First-principles data

r2SCAN meta-GGA run on Ta5TiN3 in Cm, no. 8 finished: Ti-site bond length averaged over the 3 nearest neighbours = 2.121 angstrom
DFT (PBEsol) run on Nb3TiC2 in Cm, no. 8 finished: Ti-site bond length averaged over the 3 nearest neighbours = 2.135 angstrom
DFT (PBE) run on Ta5TiC2N4 in Cm, no. 8 finished: Ti-site bond length averaged over the 3 nearest neighbours = 2.032 angstrom